Calculated properties

orthorhombic Y$_3$Mn$_2$Sn$_7$ [Cmmm] | DFT (r2SCAN) | DOS at the Fermi level 0.55 per eV per atom